DFT results

HSE06 gives Si substituting for Ga in Zr2InGa2 (P4/mbm) (12.5% Si) an electronic density of states near the Fermi level (within about 0.4 eV) of 0.431 states/eV per atom. r2SCAN gives Ni_W (12-fold site) in A15 tungsten (1 in 32) an electronic density of states near the Fermi level (within about 0.4 eV) of 0.435 states/eV per atom. HSE06 predicts that BeZnTe2 (P3m1) has a unit-cell edge length a of 4.148 Å, a lattice parameter c of 6.872 Å, a theoretical density of 5.344 g/cc, an average nearest-neighbor distance of 2.501 Å and a minimum nearest-neighbour distance of 2.443 Å. rev-vdW-DF2 gives the (100) Sc5AsSe4 surface (Immm, No. 71) (3.8 Å film) an electronic density of states near the Fermi level (within about 0.2 eV) of 0.952 states/eV per atom. r²SCAN+rVV10 gives N substituting for Se (site 2 of 3) in TiMo3S5Se3 (Cm) (1 in 6) an electronic density of states near the Fermi level (within about 0.4 eV) of 0.337 states/eV per atom. SevenNet-0 (machine-learned potential) predicts that HfZr2Ag (P4/mmm, No. 123) (remark: doubtful: it relaxed to a cell whose proportions differ from the given one's by over 8%) has a Voigt–Reuss–Hill shear modulus of 15.01 GPa, a VRH Young's modulus of 42.96 GPa, an elastic stiffness coefficient c11 of 127.7 GPa, an elastic stiffness coefficient c12 of 87.45 GPa, an elastic stiffness coefficient c13 of 102.0 GPa and an elastic stiffness coefficient c33 of 103.7 GPa. r²SCAN+rVV10 predicts that Sb_Si in Ni3Si (trinickel silicide) (Pm-3m, No. 221) (1 in 8) has an electronic density of states near the Fermi level (within about 0.4 eV) of 0.573 states/eV per atom. optPBE-vdW predicts that Ca substituting for Y (site 2 of 2) in YPtAs (P63/mmc) (25% Ca) has an electronic density of states near the Fermi level (within about 0.4 eV) of 0.332 states/eV per atom. HSE06 predicts that Bi substituting for S (site 2 of 2) in a sheet of Sn3S5Se (1 in 20) (remark: doubtful: it includes the strain energy of another functional's geometry) has an energy of substitution of 2.4 eV. r²SCAN+rVV10+SOC gives Hf4ZrS9Te (P3m1, No. 156) an electronic density of states near the Fermi level (within about 0.4 eV) of 0.186 states/eV per atom. DD-RSH-CAM gives Cu_Hg in Hg2ZnS3 (C2, No. 5) (1 in 8) (remark: doubtful) a calculated maximum gap around the Fermi energy of 2.676 eV. r2SCAN gives Mo3MnAl2C2 (P3m1, No. 156) an electronic density of states near the Fermi level (within about 0.2 eV) of 0.453 states/eV per atom, a spin polarization ratio near the Fermi energy of -19.61 % and a largest on-site spin moment of 2.422 Bohr magnetons. optB88-vdW gives a film, in (110) orientation, of TaNiAl2 (about 8 Å thick (on the ordered crystal's own axes), with Ti for the outermost Al) a calculated band-gap energy of 0.0 eV. PBEsol gives In substituting for Al in V3Al (Pm-3n) (12.5% In) an electronic density of states near the Fermi level (within about 0.4 eV) of 1.440 states/eV per atom. GAM predicts that N_O (site 1 of 6) in monoclinic barium iridate (C2/m, No. 12) (1 in 18) has an electronic density of states near the Fermi level (within about 0.4 eV) of 0.467 states/eV per atom, a spin polarization ratio near the Fermi energy of -8.53 %, a net spin magnetic moment per cell of 0.653 Bohr magnetons and a largest on-site spin moment of 0.372 Bohr magnetons. MS-PBEl predicts that neutral Te_Se in MgHg3Se2Te2 (Cmm2, No. 35) (32-atom cell, from the pure elements) has a ΔEf of 0.1 eV.